Computed values

Compound; Method; Remark; Result
amorphous Ge₃₂Te₂₄Se₂₅S₁₉; r2SCAN; a learned potential made the glass; static relative permittivity εr 11.795
amorphous 50.4Ta₂O₅·49.6BaO; r2SCAN; a learned potential made the glass; static relative permittivity εr 13.674
amorphous 37SnO₂·34ZnO·29SiO₂; r2SCAN; a learned potential made the glass; static relative permittivity εr 10.108
amorphous La36Ti35Al29 oxide; r2SCAN; a learned potential made the glass; static relative permittivity εr 18.856
amorphous 29.2Al₂O₃·24.6La₂O₃·46.2HfO₂; r2SCAN; a learned potential made the glass; static relative permittivity εr 16.909
amorphous As₂₉Sb₃₃S₃₈; r2SCAN; a learned potential made the glass; static relative permittivity εr 19.718
amorphous Al₀.₅₆Hf₀.₄₄O₁.₀₄₇N₀.₄₄₉; r2SCAN; a learned potential made the glass; static relative permittivity εr 15.842
amorphous Ge34Te50Se16; r2SCAN; a learned potential made the glass; static relative permittivity εr 19.720
amorphous 67.9ZrO₂·19.1Ta₂O₅·4.3Nb₂O₅·8.6TiO₂; r2SCAN; a learned potential made the glass; static relative permittivity εr 21.246
amorphous 65Ga₂O₃·35In₂O₃; r2SCAN; a learned potential made the glass; static relative permittivity εr 14.407
amorphous 54ZrO₂·46BaO; r2SCAN; a learned potential made the glass; static relative permittivity εr 18.035
amorphous 68.4ZrO₂·25Ta₂O₅·6.6Al₂O₃; r2SCAN; a learned potential made the glass; static relative permittivity εr 19.438
amorphous Hf88Y12 oxide; r2SCAN; a learned potential made the glass; static relative permittivity εr 19.588
amorphous 51.5Al₂O₃·30.3TiO₂·18.2SiO₂; r2SCAN; a learned potential made the glass; static relative permittivity εr 11.157
amorphous Si₅₄C₁₁N₂₁H₁₄ (ρ = 2.229 g/cm³); r2SCAN; a learned potential made the glass; static relative permittivity εr 11.701
amorphous 74SnO₂·15.6Ga₂O₃·10.4MgO; r2SCAN; a learned potential made the glass; static relative permittivity εr 13.278
amorphous La55Si36Ba9 oxide; r2SCAN; a learned potential made the glass; static relative permittivity εr 17.260
amorphous Al60Si22Ti18 oxide; r2SCAN; a learned potential made the glass; static relative permittivity εr 8.863
amorphous Ta57Zr43 oxide; r2SCAN; a learned potential made the glass; static relative permittivity εr 22.537
amorphous B67H24N9 at 1.426 g/cm³; r2SCAN; a learned potential made the glass; static relative permittivity εr 5.272
amorphous Si22As8Te70; r2SCAN; a learned potential made the glass; static relative permittivity εr 18.706
amorphous 36Ga₂O₃·24In₂O₃·40ZnO; r2SCAN; a learned potential made the glass; static relative permittivity εr 13.330
amorphous 70.9Al₂O₃·29.1ZrO₂; r2SCAN; a learned potential made the glass; static relative permittivity εr 12.301
amorphous Si67Ca33 oxide; r2SCAN; a learned potential made the glass; static relative permittivity εr 6.726
amorphous 40.8Al₂O₃·59.2MgO; r2SCAN; a learned potential made the glass; static relative permittivity εr 9.423
amorphous Hf46Si36Zr18 oxide; r2SCAN; a learned potential made the glass; static relative permittivity εr 12.201
amorphous 7Al₂O₃·93TeO₂; r2SCAN; a learned potential made the glass; static relative permittivity εr 19.804
amorphous As₄₂Se₅₈; r2SCAN; a learned potential made the glass; static relative permittivity εr 10.593
amorphous 46.6In₂O₃·36.6MgO·6.1Ga₂O₃·10.7WO₃; r2SCAN; a learned potential made the glass; static relative permittivity εr 16.503
amorphous Ge22Te55Se23; r2SCAN+rVV10; a learned potential made the glass; total static dielectric constant 23.5
amorphous Si0.87B0.13O1.16N0.52; r2SCAN; a learned potential made the glass; static relative permittivity εr 4.861
amorphous Si₀.₅₃Y₀.₂₄Zr₀.₂₃O₁.₁₄₄N₀.₄₉; r2SCAN; a learned potential made the glass; static relative permittivity εr 13.138